Simulation summary

tetragonal LiRbS (P4/nmm); r2SCAN shifted to the HSE06 gap; long-wavelength refractive index: 1.91; ε_∞: 3.64; index of refraction n for 589 nm light: 1.97; birefringence in the long-wavelength limit: 0.009; optical anisotropy Δn (589 nm): 0.011; V_d: 20
monoclinic NiHf2As (P2_1/m); DFT (r2SCAN); minimum Ni–As interatomic distance: 2.40 angstrom; minimum Hf–Ni interatomic distance: 2.65 angstrom
monoclinic Cu5PtPd6 (P2/m); DFT (r2SCAN); mean Bader charge on palladium atoms: -0.17 e; mean Bader charge on platinum atoms: -0.34 e; mean Bader charge on copper atoms: 0.28 e
monoclinic CuBiSrS3 (P2_1/m); DFT (r2SCAN); minimum Cu–S interatomic distance: 2.37 angstrom; minimum Bi–S interatomic distance: 2.79 angstrom; minimum Sr–S interatomic distance: 3.04 angstrom
Y2O2S (Immm); DFT (r2SCAN); 4d orbital population per Y atom (occupied states): 1.3; barycentre of the filled part of the Y 4d band referenced to the valence band edge E_v: -2.93 eV; 2p orbital population per O atom (occupied states): 4.9; barycentre of the filled part of the O 2p band referenced to the valence band edge E_v: -2.84 eV; 3p orbital population per S atom (occupied states): 4.9; barycentre of the filled part of the S 3p band referenced to the valence band edge E_v: -1.30 eV
Sr3Cu2Zn4 (P-6m2); DFT (r2SCAN); resistivity × MFP, worst axis: 30.9 ×10⁻¹⁶ Ω m²
tetragonal Co4FeMn3 (P4/mmm); DFT (r2SCAN); unscreened plasma energy of the conduction electrons: 4.10 eV; percentage of solar radiation absorbed by an opaque slab: 43 %; luminous transmittance T_lum for a 10 nm thin film: 21 %; absorptive part ε_2 of the interband dielectric function averaged from 800 to 2500 nm: 30
tetragonal PdZrMgSc (P4mm); DFT (r2SCAN); absolute value of the nuclear quadrupole coupling constant of magnesium: 0.506 MHz; highest NQR transition frequency for Mg: 0.152 MHz; V_zz at the Zr nucleus: 6.04 ×10²¹ V/m²; quadrupole asymmetry parameter for zirconium: 0.00; absolute value of the nuclear quadrupole coupling constant of zirconium: 25.7 MHz; highest NQR transition frequency for Zr: 7.71 MHz
tetragonal Ga2RuV5 (P-4m2); DFT (r2SCAN); net spin moment: 0.03 μ_B/atom
orthorhombic Ga4Co3Zr2 (Fmmm); DFT (r2SCAN); log-log slope of magnetic moment versus volume: 7.13; bulk modulus: 128 GPa
rhombohedral Sn3Sr14P12 (R3); r2SCAN+rVV10; in-plane (ab) hole effective mass: 8.2 m_e; hole effective mass along the c axis: 2.5 m_e
tetragonal Ga3Pt4Sr2Ge (P-4m2); DFT (r2SCAN); absolute value of the nuclear quadrupole coupling constant of germanium: 21.2 MHz; highest NQR transition frequency for Ge: 3.53 MHz
tetragonal GaTiZr (P4/nmm); DFT (r2SCAN); spectral reflectance R(λ) at 450 nm: 47 %; spectral reflectance R(λ) at 550 nm: 48 %; spectral reflectance R(λ) at 633 nm: 50 %; spectral reflectance R(λ) at 650 nm: 50 %
tetragonal BiSc4Sb2 (I-42d); DFT (r2SCAN); V/N: 24.2 Å³ per atom
NH3SO3 (Pbca); r2SCAN+rVV10; heat of formation: -0.97 eV atom⁻¹ [measured: formation enthalpy = -161.3 kcal/mol (298 K)]
tetragonal Ir5ScP (P4/mmm); DFT (r2SCAN); real permittivity ε′ at 633 nm: 1.9; imaginary permittivity ε″ at 633 nm: 21
tetragonal RuTi2 (I4/mmm), 99Ru Mössbauer spectrum; DFT (r2SCAN); ruthenium isomer shift referenced to metallic ruthenium: 0.06 mm/s; eQV_zz(Ru): -0.04 mm/s; V_zz at the Ru nucleus: -0.46 ×10²¹ V/m²; quadrupole asymmetry parameter for ruthenium: 0.00
triclinic Gd4CaO7 (P-1); DFT (r2SCAN); compression modulus: 132 GPa
triclinic In6Mg5 (P-1); DFT (r2SCAN); 5s-projected local density of states at the Fermi level per eV per indium atom: 0.097; 5p-projected local density of states at the Fermi level per eV per indium atom: 0.46
hexagonal AlGaRh2Mg4 (P-6m2); DFT (r2SCAN) (remark: metallic, and in good metals electrons carry most of the heat); Pugh's ratio B/G: 2.40; longitudinal speed of sound: 5.39 km s⁻¹; transverse sound velocity: 2.79 km s⁻¹; average sound velocity: 3.12 km s⁻¹; Debye characteristic temperature: 358 K; amorphous limit of the lattice thermal conductivity: 0.91 W m⁻¹ K⁻¹
orthorhombic Co3Hf2Si4 (Cmce); DFT (r2SCAN); intraband plasma frequency: 2.94 eV; root-mean-square Fermi velocity: 3.16 ×10⁵ m/s; ρ_0 × λ: 20.5 ×10⁻¹⁶ Ω m²; minimum plasma energy ħω_p: 2.32 eV; maximum Drude plasma frequency: 3.83 eV; figure of merit ρλ along the optimal transport axis: 13.6 ×10⁻¹⁶ Ω m²
hexagonal Rh3W (P6_3/mmc); DFT (r2SCAN); heat of formation: -0.28 eV atom⁻¹
orthorhombic Zn4Cu3Zr2 (Fmmm); DFT (r2SCAN); spectral reflectance R(λ) at 450 nm: 58 %; spectral reflectance R(λ) at 550 nm: 62 %; spectral reflectance R(λ) at 633 nm: 63 %; spectral reflectance R(λ) at 650 nm: 62 %
perovskite VNaF3; r2SCAN+U; heat of formation: -3.01 eV atom⁻¹